Calculated properties

| Compound | Symmetry | Theory | Remark | Energy relative to the composition-weighted average of TaRh3 and TaRu3 in their P63/mmc forms [meV per atom] |
|---|---|---|---|---|
| Ta2Ru3Rh3 | Pm | r2SCAN+SOC | doubtful: it includes the strain energy of another functional's geometry | -5.337 |